First-principles data

Within r2SCAN meta-GGA, glassy silicon-selenium-sulfur (15 at.% Si, 71 at.% Se and 14 at.% S) (remark: a learned potential made the glass) is found to have a static relative permittivity of 6.44.

amorphous Hf58Sr42 oxynitride with 35% N was studied in r2SCAN meta-GGA (remark: a learned potential made the glass), where its static relative permittivity equals 16.1.

glassy germanium-antimony-tellurium-sulfur (11 at.% Ge, 33 at.% Sb, 31 at.% Te and 25 at.% S) was studied in r2SCAN meta-GGA (remark: a learned potential made the glass), where its static relative permittivity equals 33.3.

glassy germanium-sulfur (49 at.% Ge and 51 at.% S) was studied in r2SCAN meta-GGA (remark: a learned potential made the glass), where its static relative permittivity equals 19.0.

glassy Pb-doped Ta2O5 (19 cation % Pb) was studied in r2SCAN meta-GGA (remark: a learned potential made the glass), where its static relative permittivity equals 20.7.

amorphous Si52Y39Al9 oxide was studied in r2SCAN meta-GGA (remark: a learned potential made the glass), where its static relative permittivity equals 9.12.

Within r2SCAN meta-GGA, glassy (Hf0.6Zr0.28Si0.12)O2 (remark: a learned potential made the glass) is found to have a static relative permittivity of 18.6.

Within r2SCAN meta-GGA, glassy silicon-arsenic-phosphorus-tellurium (40 at.% Si, 20 at.% As, 9 at.% P and 31 at.% Te) (remark: a learned potential made the glass) is found to have a static relative permittivity of 12.9.